TASK predicts that a regular near-interface Ge-Ge bond in GeO$_{2}$/Ge(001) after H addition (model 2) (at a depth of 0.0 Å in the Ge from interface 1) (remark: one site in one model; one charge is only metastable; the passivant doesn't stay bonded at the defect; the same calculation in HSE06 missed its lab check) has a thermodynamic transition level ε(+1/0) relative to the Ge valence band maximum of 1.22 eV.
r2SCAN gives H_i in the interfacial region of SiO$_{2}$ on Ge(001) (depth of 2.4 Å in amorphous SiO$_{2}$ from interface 2, 1 O neighbor(s) in charge state +1, 1 H neighbor(s) in charge state -1) (remark: one site in one model; the defect moves or rebonds away from this site; its depth differs with its charge; the same calculation in HSE06 missed its lab check) a thermodynamic transition level ε(+1/-1) relative to the Ge valence band maximum of 0.14 eV.